Simulation summary

Calculations on thermal ALD of Mo on Mo(111) using CpMo(CO)2(η3-C3H5) followed by O₃ (doses: 10 Pa for 2 s then 100 Pa for 10 s, with 5 s purges) with a mean-field microkinetic model on r2SCAN+rVV10//rev-vdW-DF2 (worse than guessing on published processes) (remark: this model missed its lab check; the growth of metal is probably false, as such processes give oxides; the precursor already loosens a ligand as it lands; the model has no sink for the precursor's carbon, so any that stays limits growth; saturation is unsure, as dense layers rebuild the surface; no growth of Mo, with solid MoO2 favoured; that may be false, as this functional puts deposition too far uphill) yield a net areal density of Mo atoms added per cycle at 100 °C of 0.00 atoms/nm² and a net areal density of Mo atoms added per cycle at 200 °C of 0.00 atoms/nm².
Calculations on a surface Ga atom (bonded to 3 O, and to O of the adsorbate; 0.1 Å below the adsorbate-free surface's top heavy atom; Ga-O 1.76 to 1.87 Å, Ga-adsorbate O 1.94 Å) beside reacted HCOOH (split into CHO2 (on Ga) and H (on O)) on bare β-Ga2O3(010) (coverage 0.73 per nm²) with r2SCAN on r2SCAN+rVV10 geometries (remark: the surface is metastable, as it has a lower form; other products may be lower) yield a Bader atomic charge q(Ga) in the electronic ground state of 1.90 e and an atoms-in-molecules (AIM) charge on Ga with the core vacancy present and its charge counted of 2.30 e.